DFT results

compound & case & functional & remark & d_O-Si [Å] & distance from surface O to the bonded Hf atom of the adsorbate [Å] \\
\hline
a-SiO2 with F coverage of 4.1 nm⁻² & surface O atom (bonded to 2 Si, and to Hf of the adsorbate; 2.0 Å below the adsorbate-free surface's top heavy atom; one of 2 alike) beside intact adsorbed HfF4, adsorbate coverage of 0.69 per nm² & r²SCAN+rVV10 & one small patch, and a learned potential made the glass; the surface is metastable, as it has a lower form & 1.66 & 2.59 \\